RbIn2 (Imma) by r²SCAN (remark: without LO-TO splitting) → highest phonon wavenumber at q = 0 (without LO–TO splitting) 115 cm^-1
NbVO5 (Ama2), +2.4% biaxial strain in the (001) plane by MACE-MPA-0 (machine-learned potential) → volume per atom 21.4 Å3/atom
Sc4Au6LiCu (I4mm) by GGA-PBEsol → elastic stiffness coefficient c33 218.7 GPa, elastic stiffness coefficient c44 47.55 GPa, Poisson's ratio (Voigt–Reuss–Hill average) 0.325, isotropic aggregate VP 3.953 km s⁻¹, speed of sound (shear waves, polycrystal) 2.011 km s⁻¹, Debye temperature ΘD from the average sound velocity 259.4 K
Rb2NaCe3S6 (C2/m) by GGA-PBEsol → D_calc 4.096 g/cm^3, mean nearest-neighbour distance 2.910 Å, lattice constant a 7.189 Å, cell parameter along the b axis 12.45 Å, cell parameter along the c axis 7.692 Å, angle β between the conventional lattice vectors a and c 108.2 degrees
ordered In0.8Ga0.2As0.2Sb0.8 (Imm2) by r²SCAN → lowest zone-center optical phonon frequency (negative if imaginary) 36.34 cm^-1, directionally averaged lattice thermal conductivity κL at 300 K 10.59 W m-1 K-1, isotopically pure lattice thermal conductivity κ_pure at 300 K, averaged over x, y and z 10.64 W m-1 K-1
Ti4FeZn (P4/mmm) by GGA-PBEsol → volume per atom 14.7 Å3/atom
CoNiCu (I4mm) by GGA-PBEsol → total magnetic moment per atom 0.73 μB/atom
Zr2TaIr (P42/mmc), on the lattice of Ti2TaIr by vdW-DF-cx → DOS within ~0.2 eV of EF 0.761 states/eV per atom